C3NbTaTi (P3m1), neutral niobium vacancy, 24 atoms/cell by PBEsol → average outward relaxation of the first-neighbor shell around the defect 0.034 Å, greatest distance moved by any host atom 0.064 Å
Mo3S4Se2, neutral antisite sulfur on the selenium sublattice (site 2 of 2) in a sheet, 27 atoms/cell by LDA (remark: doubtful) → electron affinity 4.0 eV
(110) zincblende SZn surface (F-43m), slab thickness = 5.7 Å by PET-MAD-S 1.6 (machine-learned potential) → surface energy per unit area 0.6 J m-2
MoSTe (P63mc) by PBE+D3(BJ) → length of lattice vector a 3.314 Å, unit cell dimension c 12.74 Å